reaction Ru(Me-amd)2(CO)2* → Ru(Me-amd)2(CO)* + CO* on Ru(0001) precovered with 3.8 NH per nm², 1.59 nm² cell, Me-amd: N,N'-dimethylacetamidinate | rev-vdW-DF2 | Ru-C bond length in the transition state (breaking bond) 2.61 Å | transition-state imaginary-mode wavenumber with immobile slab atoms, sign dropped 230 1/cm | net Bader charge of the adsorbate at the transition state -1.15 e | zero-point vibrational energy correction to the forward reaction barrier -0.04 eV